Simulation summary

DFT-PBEsol predicts that iodine substituting for sulfur (I_S) (4-fold site) in Cu4KS3 (P4/mmm) (1 out of 12) has an average DOS within approximately ±0.4 eV of the Fermi level of 0.407 states/eV per atom.

DFT-r2SCAN predicts that a neutral silicon-on-aluminum antisite (Si_Al) in Al2SrSi2 (P-3m1) (30-atom supercell) has an average DOS within approximately ±0.4 eV of the Fermi level of 0.133 states/eV per atom.